Computed values

According to r2SCAN on r2SCAN+rVV10 geometries, a surface Hf atom (bonded to 4 O and 2 F; 1.1 Å below the surface's top heavy atom; one of 4 alike) of fluorinated (001) surface of monoclinic HfO$_2$ with a bridging F coverage of 7.6 nm⁻² (remark: one of several forms of this termination; the surface is metastable, as it has a lower form) has a ground-state Bader charge of Hf of 2.64 e and a Bader charge of Hf with the core hole (hole charge included) of 2.81 e.